Calculated properties

Compound & Symmetry & Case & Functional & Remark & Result \\
\hline
Cl dopant at the O site of amorphous Ga-Zn-O with cation ratio Ga:Zn = 1:2 & - & mean over sites & DD-PBE0 & a learned potential made the glass; not checked against measurements; a lower hop is often missed; one hop doesn't show how mobile it is & lowest single-hop barrier (charge +1, Cl moves to another place) 1.92 eV \\
a-SiO2 with 4.1 F/nm² & - & etch step (*O)SiF3 + CF3(g) → *OCF3 + SiF3(g) (CF3• breaking the last Si-O back bond, from the O side; once the site has reacted with 1 HF), at a site where one Si atom starts bonded to F at 1.56, F at 1.56, F at 1.57, O at 1.60 Å, 1.45 nm² cell & ωB97M-V//r²SCAN+rVV10 with a CCSD(T) cluster correction & this method missed its lab check on barriers; includes a rearrangement after desorption; one patch of a glass that a learned potential made; one site of one small amorphous model; semilocal DFT tends to lower or remove radicals' barriers; the surface is metastable, as it has a lower form & overall barrier (largest rise from any state to a later one, desorption included) 2.82 eV \\
a regular C-C bond with added 2 H near the interface of SiO2 on the polar faces of 4H-SiC (model 4) & - & 1.1 Å into the 4H-SiC from interface 1, the Si face, (0001), of 4H-SiC against SiO2 & HISS & one site in one model; a metastable level in HSE06; the passivant doesn't stay bonded at the defect; its depth differs with its charge; the same calculation in HSE06 missed its lab check & transition level above valence band of 4H-SiC (+2/+1) 1.25 eV \\
(100) face of ZnCl2 in the δ phase & - & reaction Zn(PEt3)* + 2 Cl* → Zn vacancy + ZnCl2(PEt3)(g) at a top Zn atom (originally bonded to 4 Cl), 1.82 nm² cell & RPBE//r²SCAN+rVV10 & not checked against measurements & desorption energy of the etch product 0.51 eV \\
clean Si(001)-2×1, strained by +3.0% in its plane & - & neutral Al atom on Si's site, 2.51 nm² cell & HSE06-D3(BJ)//r²SCAN+rVV10 & r2SCAN+rVV10 missed its lab check; a bare dimer is flat rather than buckled in some state; a structure isn't fully relaxed; its electronic state is in doubt; on this stretched face a flat dimer may be lower; the reference has a trapped carrier, so it depends on that one's depth & segregation energy from the ninth atomic layer to the top atomic layer (negative if favourable) -1.39 eV; segregation energy from the ninth atomic layer to the second atomic layer (negative if favourable) -0.85 eV; segregation energy from the ninth atomic layer to the third atomic layer (between the dimer rows) (negative if favourable) -0.73 eV; segregation energy from the ninth atomic layer to the fourth atomic layer (between the dimer rows) (negative if favourable) -0.49 eV; segregation energy from the ninth atomic layer to the sixth atomic layer (negative if favourable) -0.20 eV \\
indium gallium zinc oxide & P2/m, #10 & silicon-vacancy pair (Si_{Ga}–V_{In}), with its cations ordered, on the In site with 6 O neighbours at a mean 2.19 Å, net spin 2 μB at charge 0 and 1 μB at charge -1 & HSE06 & one charge is never the lowest (negative U); the same atoms are lower as another defect; from an extrapolated curve; such values missed their lab check & relaxation energy (charge 0, from the geometry of charge -1) 1.03 eV; Huang Rhys factor (charge 0, from the geometry of charge -1) 31 \\
Co diffusion in bulk hcp Ru & - & - & r²SCAN & this method missed its lab check & activation energy including any defect formation 4.80 eV \\
cubic BAs & F-43m & Ge on B's site, net spin 0 μB at charge +1 and 1 μB at charge 0 & DD-r²SCAN & - & mass-weighted displacement ΔQ between the charge states (+1/0) 0.39 amu^½ Å; largest displacement of an atom between the charge states (+1/0) 0.02 Å \\
non-crystalline In–Ga–Zn oxide with [In]:[Ga]:[Zn] = 5:1:6 & - & O atom (neighbours Ga at 1.81 Å (which has 4 O), Zn at 2.13 Å (4 O), In at 2.18 Å (6 O), In at 2.30 Å (6 O)), defect-free, quenched sample 7, rearranged to a lower form, 1 eV broadening, energy scale calibrated to ZnO's measured peak & r²SCAN with a full core hole & such values missed their lab check; a learned potential made the glass & onset of the O K-edge absorption (where the cross-section reaches 0.25 Mb) 532.33 eV; centroid of the O K-edge absorption (over 528 to 548 eV) 538.59 eV; peak energy of the O K-edge absorption (1st of 2 peaks) 534.0 eV; peak energy of the O K-edge absorption (2nd of 2 peaks) 540.5 eV \\
nickel & Fm-3m, #225 & unsupported nanowire of diameter 0.87 nm with its axis along [110], made, 14 atoms per repeat & PBEsol & - & mean change in bond length on relaxing from the ideal cut -1.4 %; largest distance between nuclei across the wire 7.1 Å \\
aluminium nitride & - & mercury at the aluminum position (Hg_{Al}), charge 0, spin 1/2, about C3v symmetry, nucleus: N with 3 Al at 1.83 to 1.87 Å and 1 Hg at 2.16 Å, 3.54 Å from the atom with the most spin, mean of 3 alike & r²SCAN on HSE06 geometries & - & quadrupole coupling eQVzz/h of ¹⁴N 2.05 MHz; net spin on the atom (in its Voronoi cell) 0.060 electrons \\
germanium & - & vacancy-hydrogen pair (V_{Ge}–H_{i}), at the measured lattice, charge 0, spin 1/2, about Cs symmetry, nucleus: H with 1 Ge at 1.54 Å, part of the defect, 2.75 Å from the atom with the most spin & r²SCAN on HSE06 geometries & probably depends on the cell's size; sensitive to the k-mesh; rough, as it's sensitive to the k-mesh & isotropic ¹H hyperfine coupling a -0.75 MHz; axial ¹H hyperfine coupling b (A∥ = a + 2b) 2.10 MHz \\
the reaction ScI3(g) + 5/6 Si3H8(g) → ScSi(s) + 3/2 SiI2(g) + 10/3 H2(g) & - & - & r²SCAN+rVV10//rev-vdW-DF2 & this method missed its lab check, putting depositions too far uphill & electronic reaction energy 2.46 eV; reaction free energy with each gas at 1 bar (200 °C) 0.79 eV; reaction free energy with each gas at 1 bar (300 °C) 0.48 eV; reaction free energy with each gas at 1 bar (400 °C) 0.17 eV \\
CpZrCl3(ads) + Al(CH3)2Cl(ads) → CpZrCl2(ads) + Al(CH3)2Cl2(ads) on Al-terminated D0_23 ZrAl3(110) & - & - & harmonic transition-state theory on optB88-vdW//rev-vdW-DF2 & the same calculation in rev-vdW-DF2 missed its lab check on barriers; further bonds break past the saddle & log10 of the forward rate constant in s⁻¹ (200 °C, per site at unit coverages) 2.0; log10 of the forward rate constant in s⁻¹ (300 °C, per site at unit coverages) 3.7; log10 of the forward rate constant in s⁻¹ (400 °C, per site at unit coverages) 4.9; log10 of the backward rate constant in s⁻¹ (300 °C, per site at unit coverages) 0.8 \\
SiH2I2* scission to SiH2I* + I* on Si-terminated IrSi (011) (axis convention b < a < c) precovered by 19.1 Ir nm⁻² & - & 1.57 nm² cell & RPBE//rev-vdW-DF2 & the surface itself rearranges; an adsorbed state may be short-lived; the saddle is mainly another motion than the bond's breaking & reverse activation barrier from the separately adsorbed products 2.14 eV \\
amorphous fluorinated silicon oxide (SiOF) with 7 at.% fluorine (simulation cell Si36F8O68) & - & reaction Si-O + HBr → Si-Br + H-O of one molecule with one Si-O bond, at one 1.62 Å bond picked as typical, with the attacked Si bonded to 4 O, and the leaving O to 2 Si at an angle of 142° to the bond & rev-vdW-DF2 on r²SCAN+rVV10 geometries & barely checked against measurements; the glass is a bond-switching model; probably about 0.2 eV too low, to judge by coupled cluster on molecules; the highest of 2 saddles & transition-state energy (relative to the free gas and the empty glass) 1.76 eV; activation barrier (from the molecule's lowest state beside the bond) 2.17 eV \\